First-principles data

When a nitrogen adatom on zirconium (0001) is calculated with r2SCAN+rVV10 (remark: not checked against measurements; the adatom is metastable, as it's lower once it enters or rearranges the surface; the slab's magnetism may be an artefact), the adatom binding energy relative to the free atom (negative = bound) is -7.953 eV.
When a C atom (in C4H12NSi; bonded to 3 H and C; one of 2 alike) of the adsorbed product of the step O-H* + SiH2(NEt2)2 → O-SiH2(NEt2)* + HNEt2 on Si(100)-(2×1), with one OH and one H on each dimer, and every OH on the same side of the row (coverage 0.85 per nm²) is calculated with r2SCAN ΔSCF on r2SCAN+rVV10 geometries (remark: its lab check passed, but had no case like this; the surface is metastable, as it has a lower form; the product may have lower forms), the C 1s core ionization energy (relative to the vacuum level of the surface with no adsorbate, calibrated using one experimental peak) is 289.72 eV.
When the S–Bi complex (S_Ge–Bi_Ge) in germanium-I (minimum-energy configuration at every charge state) is calculated with HSE06, the V_rel (q = +1, EF = VBM) is 14.8 Å^3, the relaxation volume (charge state +1, electron reservoir at the CBM) is 22.9 Å^3, the change in formation energy per unit tensile biaxial strain in the (001) plane for charge state +1 with the Fermi level at the valence band maximum is -87 meV/%, the strain sensitivity of the defect formation energy under [110] uniaxial tensile stress, signed minimum over orientations (q = +1, Fermi level at VBM) is -79 meV/% and the maximum strain derivative of the defect formation energy over orientations, uniaxial tension along [110], charge state +1, Fermi level at the VBM is -6 meV/%.
When the reaction N-H* + SnMe4 → N-SnMe3* + CH4 (first ligand exchange) on β-Si3N4(0001) surface with 6.0 NH2/nm² and 6.0 NH/nm² (simulation box cross-sectional area: 1.50 nm2) is calculated with HSE06-D3(BJ)//r2SCAN+rVV10 with a ωB97M-V cluster correction (remark: not checked against measurements), the energy change on reactant adsorption (adsorbed minus separated) is -0.54 eV, the overall reaction energy ΔE (isolated reactants → isolated products) is -0.76 eV, the E(adsorbed products before desorption) − E(separated reactants) is -0.93 eV and the gaseous product desorption energy is 0.16 eV.
We ran r2SCAN ΔSCF on La on Zr's site next to N on O's site in HfZrO4 (space group Pc) (polar orthorhombic phase, Hf and Zr in alternate (001) planes, charge +2, on the O site with 2 Hf at 2.04 to 2.13 Å and 1 Zr at 2.17 Å, atom: Hf with 6 O at 2.08 to 2.22 Å and 1 N at 2.28 Å, 2.2 Å from the defect) (remark: such values missed their lab check, which had only other elements; the frozen core may make Hf's shifts 10 to 20% too large) and found that its Hf 4f core-level shift relative to the perfect crystal is 0.21 eV, its initial-state component of the hafnium 4f XPS chemical shift, referenced to the defect-free host is 0.25 eV and its ΔEB(Hf 4f) due to final-state effects (vs. the pristine host) is -0.04 eV.
We ran r2SCAN+rVV10 on Tb-doped antipolar orthorhombic Pbca HfO2 with 18.8% Tb on the cation sites and 4.69% charge-compensating O vacancies on the O sites (unstressed, disorder represented by a single Hf26Tb6O61 quasirandom cell) (remark: a more distorted form of the stress-free antipolar phase is lower) and found that its Bader charge of Tb (average) is 2.20 e, its Bader charge of Hf (average) is 2.72 e and its Bader charge of O (average) is -1.37 e.
When the vapor-phase protolysis MoO2I2 + HN(CH3)2 -> MoO2(N(CH3)2)I + HI is calculated with ωB97X-D3(BJ), the R_Mo–I (reacting bond in reactant 1) is 2.57 angstrom, the Mayer's bond order for the reacting molybdenum-iodine bond in the first-listed reactant is 1.12, the Mo partial charge in the first reactant (Hirshfeld scheme) is 0.75 e, the length of the reacting H–N bond in the second reactant is 1.01 angstrom and the Mayer bond order of the second reactant's reacting hydrogen–nitrogen bond is 0.98.
When an O atom (bonded to 4 In; 2.93 Å from the defect) at an O vacancy with one H 2.1 Å away (charge -1; as H on metal; the missing O was bonded to 1 In and 3 Zn; the metals nearest to the vacant site are Zn at 1.6 Å, Zn at 1.9 Å, In at 2.0 Å, Zn at 2.7 Å and Zn at 3.3 Å) in amorphous In-Ga-Zn oxide (In:Ga:Zn = 3:1:1) is calculated with r2SCAN (remark: such values missed their lab check; a learned potential made the glass; it may ionize in a larger cell; metals trap two of the electrons, and in HSE06 such forms are almost never as stable as charge +1), the C_Q(¹⁷O) is 1.85 MHz and the η (EFG) is 0.82.